First-principles data

Q: What does r2SCAN give for AgScSnSe3 (Cmcm)?
A: The electrons per atom (filled shells, Se 4p) is 4.7 and the band centre from the valence band top (filled shells, Se 4p) is -2.51 eV.

Q: What does r2SCAN give for ZrTiCu<sub>2</sub>Sn<sub>4</sub> (P4mm)?
A: The electrons per atom (filled shells, Zr 4d) is 3.3, the band centre from the Fermi level (filled shells, Zr 4d) is -2.07 eV, the electrons per atom (filled shells, Ti 3d) is 3.0, the band centre from the Fermi level (filled shells, Ti 3d) is -1.46 eV, the electrons per atom (filled shells, Cu 3d) is 9.7 and the band centre from the Fermi level (filled shells, Cu 3d) is -3.32 eV.

Q: What does r2SCAN+rVV10 give for Rb<sub>4</sub>Cu<sub>2</sub>BiAs (Amm2)?
A: The electrons per atom (filled shells, Rb 4p) is 6.0, the band centre from the valence band top (filled shells, Rb 4p) is -12.31 eV, the electrons per atom (filled shells, Cu 3d) is 9.8, the band centre from the valence band top (filled shells, Cu 3d) is -2.00 eV, the electrons per atom (filled shells, Bi 6s) is 1.8 and the band centre from the valence band top (filled shells, Bi 6s) is -9.86 eV.

Q: What does r2SCAN+rVV10 give for Ca<sub>7</sub>SeBr<sub>12</sub> (R-3)?
A: The electrons per atom (filled shells, Se 4p) is 5.4, the band centre from the valence band top (filled shells, Se 4p) is -0.48 eV, the electrons per atom (filled shells, Br 4p) is 5.7 and the band centre from the valence band top (filled shells, Br 4p) is -1.31 eV.

Task: estimate the r2SCAN+rVV10 result for C<sub>5</sub>H<sub>5</sub>NICl (P-1).
Answer: electrons per atom (filled shells, C 2p) 2.6, band centre from the valence band top (filled shells, C 2p) -5.93 eV, electrons per atom (filled shells, H 1s) 0.6, band centre from the valence band top (filled shells, H 1s) -7.04 eV, electrons per atom (filled shells, N 2p) 3.1 and band centre from the valence band top (filled shells, N 2p) -7.21 eV

Q: What does r2SCAN+rVV10 give for Cs2LiCmCl6 (Fm-3m)?
A: The electrons per atom (filled shells, Cs 5p) is 6.0, the band centre from the valence band top (filled shells, Cs 5p) is -6.23 eV, the electrons per atom (filled shells, Cm 6d) is 1.8, the electrons per atom (filled shells, Cm 5f) is 7.1, the band centre from the valence band top (filled shells, Cm 5f) is -1.14 eV and the electrons per atom (filled shells, Cl 3p) is 5.6.

Q: What does r2SCAN give for Hf<sub>3</sub>Ni<sub>2</sub>Pd<sub>2</sub>As<sub>4</sub> (Pm)?
A: The electrons per atom (filled shells, As 4s) is 1.5, the band centre from the Fermi level (filled shells, As 4s) is -12.30 eV, the electrons per atom (filled shells, As 4p) is 3.8 and the band centre from the Fermi level (filled shells, As 4p) is -4.42 eV.

Task: estimate the r2SCAN+rVV10 result for Sr<sub>2</sub>CaN (Immm).
Answer: electrons per atom (filled shells, N 2p) 4.9 and band centre from the Fermi level (filled shells, N 2p) -2.04 eV

Q: What does r2SCAN+rVV10 give for C<sub>3</sub>H<sub>9</sub>Li<sub>2</sub>NO<sub>7</sub>S (P-1)?
A: The electrons per atom (filled shells, H 1s) is 0.5, the band centre from the valence band top (filled shells, H 1s) is -5.50 eV, the electrons per atom (filled shells, S 3p) is 1.2 and the band centre from the valence band top (filled shells, S 3p) is -5.75 eV.

Task: estimate the r2SCAN+rVV10 result for Y<sub>4</sub>CuAt<sub>5</sub> (C2/m).
Answer: electrons per atom (filled shells, Y 4d) 2.1, band centre from the Fermi level (filled shells, Y 4d) -2.36 eV, electrons per atom (filled shells, Cu 3d) 9.6, band centre from the Fermi level (filled shells, Cu 3d) -3.65 eV, electrons per atom (filled shells, At 6p) 5.3 and band centre from the Fermi level (filled shells, At 6p) -4.34 eV

Q: What does r2SCAN give for Zr<sub>5</sub>Al (Cm)?
A: The electrons per atom (filled shells, Zr 4d) is 3.1, the band centre from the Fermi level (filled shells, Zr 4d) is -1.50 eV, the electrons per atom (filled shells, Al 3p) is 2.3 and the band centre from the Fermi level (filled shells, Al 3p) is -2.36 eV.

Q: What does r2SCAN give for Sc<sub>6</sub>Ga<sub>2</sub>Sn (Immm)?
A: The electrons per atom (filled shells, Sn 5s) is 1.4, the band centre from the Fermi level (filled shells, Sn 5s) is -7.88 eV, the electrons per atom (filled shells, Sn 5p) is 3.4 and the band centre from the Fermi level (filled shells, Sn 5p) is -2.62 eV.